Relaxed structures from a DFT study of Co on B's site in free-standing monolayer h-BN

They can include metastable forms and reference structures, such as a clean host or a free molecule. Learned potentials proposed many of the starting structures, and made any amorphous part.

A slab (B80CoN81, charge -1, net moment 3 μB), relaxed in HSE06:
162
Lattice="22.4557 0 0 -11.2278 19.4472 0 0 0 16" pbc="T T F"
N -2.495 10.082 6.936
N 0 10.081 6.925
B -1.248 10.801 6.914
B 1.248 10.802 6.924
N -3.744 12.244 6.94
N -1.248 12.244 6.897
N 1.248 12.244 6.904
B -2.496 12.965 6.921
B 0 12.964 6.901
B 2.497 12.965 6.932
N -2.496 14.406 6.939
N 0 14.406 6.915
N 2.496 14.406 6.947
B -1.249 15.127 6.94
B 1.249 15.127 6.944
N -3.743 7.921 7.036
N -1.247 7.921 7.018
N 1.248 7.921 7.031
B -4.989 8.641 7.03
B -2.494 8.639 6.992
B 0 8.638 6.987
B 2.495 8.639 7.014
N -4.991 10.083 6.989
N 2.496 10.082 6.957
N 4.991 10.083 7.022
B -6.238 10.805 7.026
B -3.743 10.803 6.951
B 3.743 10.803 6.976
N -6.238 12.244 7.031
N 3.744 12.244 6.959
B -4.992 12.967 6.994
B 4.992 12.967 7.013
N -4.991 14.406 7.025
N 4.99 14.406 7.038
B -3.745 15.128 7
B 3.745 15.128 7.009
N -3.743 16.567 7.048
N -1.248 16.567 6.979
N 1.248 16.567 6.981
B -2.497 17.288 7.035
B 0 17.287 7
B 2.497 17.287 7.038
N 0 18.728 7.048
B 9.979 0 7.086
B 12.477 0 7.086
N 9.979 1.441 7.129
N 12.477 1.441 7.127
B 11.228 2.16 7.136
B -3.74 6.479 7.131
B -1.246 6.478 7.136
B 1.247 6.478 7.147
B 13.726 6.481 7.142
B 16.224 6.478 7.136
N 3.743 7.922 7.068
N 6.237 7.921 7.111
N 8.732 7.923 7.141
N 11.228 7.924 7.145
N 13.724 7.923 7.118
N 16.219 7.921 7.076
B 4.989 8.642 7.065
B 7.484 8.644 7.115
B 9.98 8.646 7.144
B 12.476 8.646 7.132
B 14.972 8.644 7.085
N 7.486 10.085 7.097
N 12.475 10.086 7.141
N 14.97 10.085 7.069
B 6.238 10.805 7.055
B 8.734 10.811 7.139
B 13.722 10.811 7.119
N 6.238 12.244 7.055
B -7.486 12.969 7.118
B 7.486 12.968 7.136
B -6.24 15.129 7.136
B 6.24 15.129 7.146
N 3.742 16.567 7.053
N -2.495 18.727 7.087
N 2.494 18.727 7.088
B 7.483 -0.001 7.174
B 14.973 -0.001 7.172
N 7.481 1.44 7.22
N 14.974 1.44 7.213
B 8.727 2.159 7.179
B 13.729 2.159 7.172
N 8.731 3.601 7.193
N 11.228 3.601 7.156
N 13.725 3.601 7.181
B 7.479 4.318 7.223
B 9.978 4.32 7.169
B 12.478 4.32 7.162
B 14.977 4.318 7.204
N -2.497 5.766 7.19
N 0 5.766 7.213
N 2.497 5.766 7.21
N 4.988 5.758 7.21
N 7.484 5.761 7.187
N 9.98 5.762 7.164
N 12.476 5.762 7.154
N 14.972 5.761 7.161
N 17.468 5.758 7.179
B 3.74 6.48 7.16
B 6.233 6.478 7.168
B 8.73 6.482 7.163
B 11.228 6.483 7.152
N 9.981 10.086 7.153
B 11.228 10.812 7.175
N 8.735 12.249 7.173
N 11.228 12.248 7.237
N 13.721 12.249 7.157
N -7.482 14.402 7.178
N 7.482 14.402 7.191
N -6.233 16.564 7.215
N 6.233 16.564 7.221
B -4.993 17.288 7.158
B 4.993 17.287 7.162
N -4.984 18.727 7.221
N 4.984 18.726 7.221
B 6.225 2.156 7.318
B 16.231 2.156 7.306
N 6.236 3.6 7.294
N 16.221 3.6 7.275
B 4.98 4.313 7.314
B 17.476 4.313 7.291
B 9.983 12.979 7.266
B 12.473 12.979 7.259
N 4.988 1.44 7.443
N 17.468 1.441 7.435
N 3.741 3.599 7.441
N 18.715 3.599 7.424
B -2.494 4.327 7.376
B 0 4.329 7.434
B 2.494 4.327 7.39
N 9.982 14.409 7.397
N 12.474 14.409 7.392
B -8.727 15.124 7.355
B 8.727 15.124 7.362
B -7.479 17.283 7.428
B 7.479 17.283 7.431
B -6.233 19.443 7.393
B 6.232 19.444 7.391
N -1.259 3.634 7.534
N 1.259 3.634 7.539
N -8.711 16.54 7.516
N 8.711 16.54 7.519
N -7.451 18.721 7.535
N 7.451 18.721 7.535
B 3.721 2.149 7.592
B 18.734 2.149 7.582
B 11.228 15.15 7.55
N 2.502 1.444 7.889
N 19.953 1.445 7.884
B -1.241 2.228 7.95
N 11.228 16.555 7.861
B -9.92 17.258 7.931
B 9.921 17.258 7.931
B -8.68 19.407 7.946
B 8.68 19.408 7.944
B 1.24 2.227 7.952
N -0.001 1.709 8.367
N -9.751 18.59 8.353
N 9.752 18.591 8.35
Co -11.227 19.445 9.103

A slab (B80CoN81, charge -1, net moment 1 μB), relaxed in HSE06:
162
Lattice="22.4557 0 0 -11.2278 19.4472 0 0 0 16" pbc="T T F"
N -1.248 7.926 7.041
N 1.248 7.926 7.042
B -2.495 8.642 7.028
B 0 8.643 7.013
B 2.495 8.642 7.029
N -4.99 10.083 7.038
N -2.496 10.085 6.989
N 0 10.086 6.972
N 2.496 10.085 6.991
N 4.99 10.083 7.04
B -3.743 10.805 7.01
B -1.248 10.805 6.974
B 1.248 10.805 6.975
B 3.743 10.805 7.012
N -3.743 12.246 7.015
N -1.248 12.247 6.974
N 1.248 12.247 6.975
N 3.743 12.246 7.017
B -2.496 12.967 7.004
B 0 12.967 6.983
B 2.496 12.967 7.005
N -2.496 14.407 7.033
N 0 14.407 7.009
N 2.496 14.407 7.035
B -1.249 15.128 7.038
B 1.249 15.128 7.039
B -1.247 6.483 7.144
B 1.247 6.483 7.144
N -3.743 7.924 7.067
N 3.743 7.924 7.068
N 6.236 7.92 7.106
N 8.732 7.92 7.137
N 11.228 7.92 7.149
N 13.724 7.92 7.136
N 16.22 7.92 7.105
B -4.989 8.642 7.067
B 4.989 8.642 7.069
B 7.483 8.641 7.113
B 9.98 8.642 7.144
B 12.476 8.642 7.143
B 14.972 8.641 7.111
N 7.485 10.082 7.103
N 14.971 10.082 7.101
B -6.238 10.804 7.074
B 6.238 10.804 7.076
B 8.733 10.806 7.145
B 13.723 10.806 7.144
N -6.237 12.243 7.09
N 6.237 12.243 7.093
B -4.992 12.967 7.068
B 4.992 12.967 7.07
N -4.99 14.405 7.108
N 4.99 14.405 7.111
B -3.745 15.128 7.092
B 3.745 15.128 7.094
N -3.743 16.566 7.142
N -1.248 16.567 7.08
N 1.248 16.567 7.08
N 3.744 16.566 7.144
B -2.498 17.287 7.13
B 0 17.287 7.098
B 2.498 17.287 7.131
N 0 18.727 7.139
B 7.479 -0.002 7.246
B 9.978 -0.001 7.168
B 12.478 -0.001 7.168
B 14.977 -0.002 7.247
N 9.978 1.439 7.194
N 12.478 1.439 7.194
B 8.725 2.157 7.228
B 11.228 2.158 7.193
B 13.731 2.157 7.228
N 8.73 3.599 7.221
N 11.228 3.599 7.194
N 13.726 3.599 7.221
B 7.477 4.316 7.236
B 9.978 4.317 7.195
B 12.478 4.317 7.195
B 14.979 4.316 7.236
N -2.497 5.77 7.198
N 0 5.774 7.208
N 2.497 5.77 7.198
N 4.987 5.758 7.202
N 7.483 5.759 7.187
N 9.979 5.759 7.174
N 12.477 5.759 7.174
N 14.973 5.759 7.186
N 17.469 5.758 7.201
B -3.74 6.481 7.151
B 3.74 6.481 7.152
B 6.232 6.476 7.162
B 8.729 6.478 7.164
B 11.228 6.479 7.163
B 13.726 6.478 7.163
B 16.224 6.476 7.161
N 9.98 10.081 7.153
N 12.476 10.081 7.152
B 11.228 10.806 7.18
N 8.733 12.243 7.187
N 11.228 12.242 7.243
N 13.723 12.243 7.186
B -7.485 12.965 7.167
B 7.485 12.965 7.169
N -7.481 14.398 7.233
N 7.481 14.398 7.235
B -6.24 15.127 7.207
B 6.24 15.127 7.209
B -4.995 17.287 7.24
B 4.995 17.287 7.242
N -2.496 18.727 7.174
N 2.497 18.727 7.175
N 7.478 1.439 7.272
N 14.977 1.439 7.272
B 6.221 2.156 7.347
B 16.235 2.156 7.348
N 6.233 3.599 7.305
N 16.223 3.599 7.305
B 4.978 4.313 7.312
B 17.478 4.313 7.312
B 9.982 12.97 7.273
B 12.474 12.97 7.272
N -6.235 16.563 7.287
N 6.235 16.563 7.289
N -4.99 18.726 7.295
N 4.99 18.726 7.297
N 3.738 3.601 7.435
N 18.718 3.601 7.435
B -2.492 4.332 7.377
B 0 4.338 7.424
B 2.492 4.332 7.377
N 9.98 14.399 7.397
N 12.476 14.399 7.396
B -8.728 15.118 7.382
B 8.728 15.118 7.383
B -6.242 19.443 7.441
B 6.242 19.443 7.442
N 4.981 1.44 7.468
N 17.475 1.44 7.468
N -1.257 3.643 7.524
N 1.257 3.643 7.524
B 11.228 15.134 7.53
N -8.714 16.536 7.532
N 8.715 16.536 7.533
B -7.485 17.283 7.468
B 7.485 17.283 7.469
B 3.714 2.152 7.591
B 18.742 2.152 7.592
N -7.467 18.722 7.569
N 7.467 18.722 7.57
N 11.228 16.541 7.798
N 2.489 1.451 7.869
N 19.967 1.451 7.869
B -1.232 2.241 7.949
B 1.232 2.241 7.949
B -9.941 17.253 7.869
B 9.942 17.253 7.869
B -8.713 19.419 7.907
B 8.714 19.419 7.908
N -9.825 18.607 8.232
N 9.825 18.607 8.231
N 0 1.732 8.39
Co 11.228 19.436 9.028

A slab (B80CoN81, charge -2, net moment 2 μB), relaxed in r2SCAN+rVV10:
162
Lattice="22.4948 0 0 -11.2474 19.4811 0 0 0 16" pbc="T T F"
N -2.5 10.1 6.948
N 0 10.1 6.928
N 2.5 10.1 6.948
B -1.25 10.821 6.922
B 1.25 10.821 6.922
N -3.75 12.266 6.948
N -1.25 12.266 6.896
N 1.25 12.265 6.896
N 3.75 12.266 6.947
B -2.501 12.988 6.922
B 0 12.987 6.894
B 2.501 12.988 6.922
N -2.5 14.431 6.927
N 0 14.431 6.895
N 2.5 14.431 6.927
B -1.251 15.153 6.921
B 1.251 15.153 6.921
N -1.25 16.596 6.947
N 1.25 16.596 6.947
B 9.996 -0.001 7.044
B 12.499 -0.001 7.045
N -3.749 7.937 7.048
N -1.25 7.936 7.024
N 1.25 7.936 7.024
N 3.749 7.936 7.047
B -4.997 8.657 7.046
B -2.498 8.655 7.005
B 0 8.654 6.99
B 2.499 8.655 7.005
B 4.998 8.657 7.045
N -4.999 10.101 7.006
N 4.999 10.101 7.005
B -6.249 10.825 7.046
B -3.75 10.822 6.966
B 3.75 10.822 6.966
B 6.249 10.825 7.045
N -6.249 12.266 7.047
N 6.249 12.266 7.047
B -5.001 12.99 7.004
B 5.001 12.99 7.004
N -4.999 14.43 7.023
N 4.999 14.43 7.023
B -3.752 15.154 6.989
B 3.753 15.154 6.989
N -3.749 16.595 7.023
N 3.749 16.595 7.023
B -2.503 17.317 7.004
B 0 17.317 6.965
B 2.503 17.317 7.004
N -2.499 18.76 7.046
N 0 18.76 7.005
N 2.5 18.76 7.047
B 7.494 -0.002 7.135
B 15.001 -0.002 7.135
N 9.996 1.443 7.083
N 12.499 1.443 7.083
B 8.741 2.162 7.136
B 11.248 2.163 7.094
B 13.754 2.162 7.136
N 8.746 3.606 7.149
N 11.248 3.607 7.115
N 13.749 3.606 7.149
B 9.995 4.327 7.131
B 12.5 4.327 7.132
N 7.496 5.771 7.149
N 9.997 5.772 7.129
N 12.498 5.772 7.13
N 14.999 5.771 7.15
B -3.745 6.49 7.136
B -1.248 6.489 7.135
B 1.248 6.489 7.135
B 3.746 6.49 7.136
B 6.243 6.489 7.136
B 8.745 6.492 7.132
B 11.248 6.494 7.13
B 13.75 6.492 7.132
B 16.253 6.489 7.137
N 6.248 7.935 7.083
N 8.748 7.937 7.115
N 11.248 7.937 7.13
N 13.748 7.937 7.116
N 16.247 7.935 7.084
B 7.497 8.659 7.094
B 9.997 8.661 7.132
B 12.498 8.661 7.132
B 14.998 8.659 7.095
N 7.499 10.103 7.083
N 9.998 10.104 7.149
N 12.497 10.104 7.149
N 14.996 10.103 7.084
B 8.749 10.83 7.136
B 13.746 10.83 7.136
B -7.499 12.992 7.135
B 7.499 12.992 7.135
B -6.251 15.155 7.134
B 6.251 15.155 7.134
B -5.003 17.317 7.134
B 5.003 17.317 7.134
N 7.494 1.442 7.175
N 15.001 1.442 7.175
B 7.491 4.325 7.183
B 15.004 4.325 7.184
N -2.501 5.777 7.187
N 0 5.777 7.2
N 2.501 5.777 7.187
N 4.996 5.768 7.176
N 17.499 5.768 7.176
B 11.248 10.831 7.183
N 8.75 12.27 7.175
N 13.745 12.27 7.175
N -7.495 14.427 7.186
N 7.495 14.427 7.185
N -6.244 16.592 7.198
N 6.244 16.592 7.198
N -4.994 18.759 7.185
N 4.994 18.758 7.186
B 6.234 2.159 7.277
B 16.261 2.158 7.277
N 6.246 3.606 7.251
N 16.249 3.606 7.252
B 4.986 4.319 7.277
B 17.509 4.319 7.278
N 11.248 12.269 7.251
B 10 13.003 7.276
B 12.495 13.003 7.276
N 4.996 1.442 7.402
N 17.499 1.442 7.402
N 3.747 3.605 7.403
N 18.748 3.605 7.403
B -2.495 4.332 7.36
B 0 4.333 7.41
B 2.495 4.332 7.36
N 9.999 14.434 7.401
N 12.497 14.434 7.401
B -8.743 15.154 7.359
B 8.743 15.154 7.358
B -7.495 17.315 7.408
B 7.495 17.314 7.408
B -6.248 19.476 7.359
B 6.248 19.476 7.359
N -1.26 3.637 7.505
N 1.26 3.637 7.505
N -8.727 16.571 7.503
N 8.727 16.571 7.503
N -7.467 18.754 7.504
N 7.467 18.754 7.503
B 3.724 2.15 7.554
B 18.771 2.15 7.554
B 11.248 15.181 7.553
N 2.507 1.447 7.849
N 19.989 1.447 7.848
N 11.247 16.587 7.847
B -1.237 2.222 7.921
B 1.237 2.222 7.922
B -9.941 17.299 7.92
B 9.941 17.299 7.92
B -8.704 19.441 7.92
B 8.705 19.441 7.92
N 0 1.697 8.332
N -9.777 18.632 8.329
N 9.777 18.632 8.33
Co 0 -0.001 9.106

A slab (B80CoN81, charge -2, net moment 2 μB), relaxed in r2SCAN+rVV10:
162
Lattice="22.4948 0 0 -11.2474 19.4811 0 0 0 16" pbc="T T F"
N -1.25 12.265 6.928
N 1.25 12.265 6.928
B -2.501 12.988 6.95
B 0 12.987 6.924
B 2.501 12.988 6.95
N 0 14.431 6.927
B -1.251 15.153 6.949
B 1.251 15.153 6.949
B -2.499 8.655 7.028
B 0 8.655 7.016
B 2.499 8.655 7.028
N -4.999 10.101 7.029
N -2.5 10.1 6.976
N 0 10.1 6.958
N 2.5 10.1 6.976
N 5 10.101 7.029
B -3.75 10.822 6.99
B -1.25 10.821 6.95
B 1.25 10.821 6.95
B 3.75 10.822 6.99
N -3.75 12.266 6.976
N 3.75 12.266 6.976
B -5.001 12.989 7.028
B 5.001 12.989 7.028
N -4.999 14.43 7.05
N -2.5 14.431 6.957
N 2.5 14.431 6.957
N 4.999 14.43 7.05
B -3.752 15.153 7.015
B 3.752 15.154 7.015
N -3.749 16.595 7.049
N -1.25 16.596 6.975
N 1.25 16.596 6.975
N 3.75 16.595 7.049
B -2.502 17.317 7.027
B 0 17.317 6.989
B 2.502 17.317 7.027
N 0 18.76 7.027
B 9.996 0 7.062
B 12.499 0 7.063
N 9.996 1.443 7.099
N 12.499 1.443 7.099
B 8.742 2.162 7.148
B 11.248 2.163 7.107
B 13.753 2.162 7.148
N 11.248 3.607 7.128
B 9.996 4.327 7.141
B 12.499 4.327 7.141
N 9.997 5.772 7.141
N 12.498 5.772 7.141
B 6.244 6.489 7.149
B 8.746 6.493 7.141
B 11.248 6.494 7.139
B 13.75 6.493 7.141
B 16.251 6.489 7.149
N -3.749 7.936 7.07
N -1.25 7.936 7.05
N 1.25 7.936 7.05
N 3.75 7.936 7.069
N 6.248 7.935 7.1
N 8.748 7.937 7.128
N 11.248 7.937 7.141
N 13.747 7.937 7.128
N 16.247 7.935 7.1
B -4.998 8.657 7.064
B 4.998 8.657 7.064
B 7.497 8.659 7.108
B 9.997 8.661 7.142
B 12.498 8.661 7.142
B 14.998 8.659 7.108
N 7.499 10.103 7.101
N 14.996 10.103 7.101
B -6.249 10.824 7.064
B 6.249 10.824 7.064
B 8.749 10.829 7.15
B 13.746 10.829 7.15
N -6.249 12.265 7.07
N 6.249 12.265 7.07
N -2.499 18.76 7.068
N 2.499 18.76 7.068
B 7.495 -0.001 7.152
B 15 -0.001 7.153
N 7.494 1.443 7.191
N 15.001 1.443 7.191
N 8.746 3.607 7.161
N 13.749 3.607 7.161
B 7.492 4.325 7.193
B 15.003 4.325 7.194
N -2.501 5.777 7.208
N 0 5.777 7.223
N 2.502 5.777 7.207
N 4.997 5.769 7.191
N 7.497 5.771 7.161
N 14.998 5.771 7.161
N 17.499 5.769 7.192
B -3.747 6.491 7.154
B -1.248 6.49 7.157
B 1.249 6.49 7.157
B 3.747 6.491 7.153
N 9.998 10.103 7.162
N 12.497 10.103 7.162
B 11.248 10.83 7.195
N 8.75 12.27 7.192
N 13.745 12.27 7.192
B -7.499 12.99 7.154
B 7.499 12.99 7.154
N -7.495 14.426 7.208
N 7.495 14.426 7.208
B -6.251 15.154 7.157
B 6.251 15.154 7.157
N -6.244 16.592 7.223
N 6.244 16.592 7.223
B -5.002 17.317 7.156
B 5.002 17.317 7.156
N -4.994 18.759 7.206
N 4.994 18.759 7.207
B 6.236 2.16 7.289
B 16.259 2.16 7.289
N 6.246 3.606 7.264
N 16.249 3.606 7.264
B 4.989 4.32 7.289
B 17.506 4.32 7.29
N 11.248 12.269 7.265
B 10 13.001 7.291
B 12.495 13.001 7.291
N 4.996 1.442 7.417
N 17.499 1.442 7.418
N 3.748 3.605 7.418
N 18.748 3.605 7.418
B -2.498 4.334 7.377
B 0 4.336 7.431
B 2.498 4.334 7.377
N 9.999 14.433 7.419
N 12.496 14.433 7.419
B -8.742 15.151 7.378
B 8.743 15.15 7.378
B -7.492 17.313 7.43
B 7.492 17.313 7.43
B -6.244 19.477 7.376
B 6.245 19.477 7.376
N -1.261 3.638 7.526
N 1.261 3.638 7.526
N -8.726 16.57 7.526
N 8.727 16.57 7.525
N -7.465 18.754 7.525
N 7.466 18.754 7.524
B 3.729 2.153 7.566
B 18.766 2.153 7.567
B 11.248 15.175 7.568
N 2.507 1.447 7.863
N 19.988 1.447 7.863
B -1.243 2.226 7.929
B 1.243 2.226 7.929
N 11.248 16.586 7.864
B -9.94 17.291 7.929
B 9.941 17.291 7.929
B -8.697 19.444 7.928
B 8.697 19.444 7.928
N 0 1.698 8.334
N -9.775 18.632 8.335
N 9.775 18.632 8.334
Co 0 -0.002 9.076

A slab (B80CoN81, charge -2, net moment 4 μB), relaxed in r2SCAN+rVV10:
162
Lattice="22.4948 0 0 -11.2474 19.4811 0 0 0 16" pbc="T T F"
N -1.25 12.265 6.929
N 1.25 12.265 6.929
B 0 12.987 6.925
N 0 14.431 6.928
B 1.251 15.153 6.95
B -2.499 8.656 7.031
B 0 8.655 7.018
B 2.499 8.656 7.03
N -4.999 10.101 7.03
N -2.5 10.1 6.978
N 0 10.1 6.96
N 2.5 10.1 6.977
N 5 10.101 7.029
B -3.75 10.822 6.992
B -1.25 10.821 6.952
B 1.25 10.821 6.952
B 3.75 10.822 6.991
N -3.75 12.266 6.978
N 3.75 12.266 6.976
B -5.001 12.989 7.029
B -2.501 12.988 6.951
B 2.501 12.988 6.95
B 5.001 12.989 7.027
N -2.5 14.431 6.958
N 2.5 14.431 6.957
N 4.999 14.43 7.048
B -3.752 15.153 7.016
B -1.251 15.153 6.95
B 3.752 15.153 7.014
N -3.749 16.595 7.049
N -1.25 16.596 6.976
N 1.25 16.596 6.975
N 3.75 16.595 7.048
B -2.502 17.317 7.028
B 0 17.317 6.989
B 2.502 17.317 7.026
N 0 18.76 7.027
B 9.996 0 7.063
B 12.499 0 7.062
N 9.996 1.443 7.099
N 12.499 1.443 7.099
B 8.742 2.162 7.148
B 11.248 2.163 7.107
B 13.753 2.162 7.148
N 11.248 3.607 7.128
B 9.996 4.328 7.141
B 12.499 4.328 7.141
N 9.997 5.772 7.141
N 12.498 5.772 7.141
B 6.244 6.49 7.149
B 8.746 6.493 7.141
B 11.248 6.494 7.139
B 13.749 6.493 7.142
N -3.749 7.936 7.071
N -1.25 7.936 7.052
N 1.25 7.936 7.052
N 3.75 7.936 7.07
N 6.248 7.935 7.1
N 8.748 7.937 7.128
N 11.248 7.937 7.141
N 13.747 7.937 7.129
N 16.247 7.935 7.102
B -4.998 8.657 7.066
B 4.998 8.657 7.064
B 7.497 8.659 7.108
B 9.998 8.661 7.142
B 12.498 8.661 7.142
B 14.998 8.659 7.109
N 7.499 10.103 7.1
N 14.996 10.103 7.101
B -6.249 10.824 7.065
B 6.249 10.824 7.063
B 8.749 10.829 7.149
B 13.746 10.829 7.15
N -6.249 12.265 7.07
N 6.249 12.265 7.068
N -4.999 14.43 7.05
N -2.499 18.76 7.068
N 2.499 18.76 7.067
B 7.496 -0.001 7.152
B 14.999 -0.001 7.151
N 7.494 1.443 7.19
N 15.001 1.443 7.19
N 8.746 3.607 7.161
N 13.749 3.607 7.161
B 7.493 4.326 7.193
B 15.003 4.326 7.194
N -2.501 5.777 7.209
N 0 5.777 7.225
N 2.502 5.777 7.209
N 4.997 5.769 7.192
N 7.497 5.771 7.161
N 14.998 5.771 7.162
N 17.499 5.769 7.193
B -3.747 6.492 7.155
B -1.249 6.491 7.159
B 1.249 6.491 7.159
B 3.747 6.492 7.154
B 16.251 6.49 7.15
N 9.998 10.103 7.161
N 12.497 10.103 7.162
B 11.248 10.83 7.194
N 8.75 12.27 7.191
N 13.745 12.27 7.192
B -7.499 12.99 7.154
B 7.499 12.99 7.152
N -7.495 14.426 7.207
N 7.495 14.426 7.205
B -6.25 15.154 7.157
B 6.251 15.154 7.154
N -6.244 16.592 7.222
N 6.244 16.592 7.22
B -5.001 17.317 7.156
B 5.002 17.317 7.154
N -4.994 18.759 7.206
N 4.994 18.759 7.205
B 6.237 2.16 7.289
B 16.258 2.16 7.289
N 6.246 3.606 7.264
N 16.249 3.606 7.264
B 4.989 4.321 7.29
B 17.506 4.321 7.29
N 11.248 12.269 7.264
B 10 13 7.289
B 12.495 13 7.29
N 4.996 1.442 7.417
N 17.499 1.442 7.417
N 3.748 3.605 7.418
N 18.748 3.605 7.419
B -2.498 4.335 7.379
B 0 4.336 7.432
B 2.498 4.335 7.378
N 9.999 14.433 7.417
N 12.496 14.433 7.418
B -8.742 15.15 7.377
B 8.743 15.15 7.375
B -7.492 17.313 7.43
B 7.492 17.313 7.427
B -6.244 19.477 7.376
B 6.244 19.477 7.375
N -1.261 3.638 7.528
N 1.261 3.638 7.527
N -8.727 16.57 7.525
N 8.727 16.57 7.523
N -7.465 18.754 7.524
N 7.466 18.754 7.522
B 3.73 2.153 7.566
B 18.765 2.153 7.567
B 11.248 15.175 7.567
N 2.508 1.447 7.863
N 19.988 1.447 7.863
B -1.243 2.226 7.929
B 1.244 2.226 7.929
N 11.247 16.586 7.864
B -9.94 17.291 7.929
B 9.94 17.291 7.928
B -8.697 19.444 7.928
B 8.697 19.444 7.928
N 0 1.698 8.334
N -9.775 18.632 8.335
N 9.774 18.631 8.335
Co 11.246 19.478 9.075

A slab (B80CoN81, charge -2, net moment 2 μB), relaxed in HSE06:
162
Lattice="22.4557 0 0 -11.2278 19.4472 0 0 0 16" pbc="T T F"
N 0 10.083 6.944
B -1.248 10.803 6.939
B 1.248 10.803 6.939
N -1.248 12.244 6.916
N 1.248 12.244 6.916
B -2.496 12.965 6.939
B 0 12.965 6.913
B 2.497 12.965 6.939
N -2.496 14.406 6.945
N 0 14.406 6.916
N 2.496 14.406 6.945
B -1.248 15.127 6.939
B 1.249 15.127 6.939
N -1.248 7.922 7.035
N 1.248 7.922 7.034
B -2.495 8.641 7.015
B 0 8.64 7.002
B 2.495 8.641 7.015
N -4.991 10.083 7.016
N -2.496 10.083 6.963
N 2.496 10.083 6.963
N 4.991 10.083 7.015
B -3.743 10.804 6.979
B 3.744 10.803 6.979
N -3.743 12.244 6.963
N 3.744 12.244 6.963
B -4.992 12.966 7.016
B 4.992 12.966 7.016
N -4.991 14.405 7.035
N 4.991 14.405 7.035
B -3.745 15.127 7.003
B 3.745 15.127 7.003
N -3.743 16.567 7.035
N -1.248 16.567 6.963
N 1.248 16.567 6.963
N 3.743 16.567 7.035
B -2.497 17.287 7.015
B 0 17.287 6.979
B 2.498 17.287 7.016
N 0 18.728 7.015
B 7.483 -0.001 7.14
B 9.979 0 7.052
B 12.477 0 7.052
B 14.973 -0.001 7.141
N 9.979 1.441 7.088
N 12.477 1.441 7.088
B 8.727 2.159 7.138
B 11.228 2.16 7.097
B 13.729 2.159 7.138
N 8.731 3.601 7.149
N 11.228 3.601 7.117
N 13.725 3.601 7.15
B 9.978 4.32 7.132
B 12.477 4.32 7.132
N 7.484 5.761 7.149
N 9.98 5.762 7.13
N 12.476 5.762 7.13
N 14.972 5.761 7.15
B -3.741 6.481 7.14
B -1.247 6.48 7.142
B 1.247 6.48 7.141
B 3.741 6.481 7.14
B 6.233 6.478 7.138
B 8.731 6.481 7.131
B 11.228 6.482 7.129
B 13.725 6.481 7.132
B 16.223 6.478 7.138
N -3.743 7.923 7.055
N 3.743 7.923 7.055
N 6.237 7.921 7.087
N 8.733 7.923 7.117
N 11.228 7.924 7.13
N 13.723 7.923 7.117
N 16.219 7.921 7.088
B -4.989 8.642 7.052
B 4.99 8.642 7.052
B 7.484 8.644 7.097
B 9.98 8.646 7.132
B 12.476 8.646 7.132
B 14.971 8.644 7.097
N 7.486 10.085 7.088
N 9.981 10.086 7.15
N 12.475 10.086 7.15
N 14.97 10.085 7.088
B -6.238 10.805 7.052
B 6.239 10.805 7.052
B 8.734 10.81 7.138
B 13.722 10.81 7.138
N -6.238 12.244 7.056
N 6.238 12.244 7.056
B -7.486 12.967 7.141
B 7.486 12.967 7.14
B -6.24 15.128 7.142
B 6.24 15.128 7.142
B -4.993 17.287 7.142
B 4.993 17.287 7.142
N -2.495 18.728 7.055
N 2.495 18.728 7.056
N 7.481 1.44 7.178
N 14.975 1.44 7.179
B 7.479 4.318 7.183
B 14.976 4.318 7.184
N -2.497 5.767 7.191
N 0 5.767 7.206
N 2.497 5.767 7.191
N 4.988 5.758 7.178
N 17.468 5.758 7.179
B 11.228 10.811 7.184
N 8.735 12.248 7.179
N 13.721 12.248 7.179
N -7.482 14.401 7.192
N 7.482 14.401 7.192
N -6.233 16.564 7.207
N 6.234 16.564 7.207
N -4.985 18.727 7.191
N 4.985 18.727 7.192
B 6.225 2.156 7.278
B 16.23 2.156 7.278
N 6.235 3.6 7.252
N 16.221 3.6 7.253
B 4.98 4.313 7.278
B 17.476 4.313 7.278
N 11.228 12.247 7.253
B 9.983 12.978 7.278
B 12.473 12.978 7.278
N 4.987 1.44 7.405
N 17.469 1.44 7.406
N 3.741 3.599 7.405
N 18.715 3.599 7.406
B -2.494 4.328 7.363
B 0 4.329 7.415
B 2.494 4.327 7.363
N 9.982 14.408 7.406
N 12.474 14.408 7.406
B -8.727 15.123 7.363
B 8.727 15.123 7.363
B -7.479 17.283 7.415
B 7.479 17.283 7.415
B -6.233 19.443 7.363
B 6.233 19.443 7.363
N -1.259 3.633 7.51
N 1.259 3.633 7.51
N -8.711 16.54 7.51
N 8.711 16.54 7.51
N -7.452 18.721 7.51
N 7.452 18.721 7.51
B 3.722 2.149 7.557
B 18.734 2.149 7.557
B 11.228 15.149 7.557
N 2.503 1.445 7.856
N 19.953 1.445 7.856
B -1.24 2.226 7.922
B 1.241 2.226 7.922
N 11.228 16.557 7.856
B -9.92 17.26 7.921
B 9.921 17.26 7.921
B -8.68 19.408 7.921
B 8.68 19.409 7.921
N 0 1.706 8.335
N -9.751 18.594 8.334
N 9.751 18.595 8.333
Co 0 0 9.087
